DFT results

MACE-MPA-0 (machine-learned potential) predicts that a (0001)-oriented surface of Ru₉Nb₂Ta (P-3m1, trigonal) (20.0 Å film) has a γ_surf of 2.23 J m-2.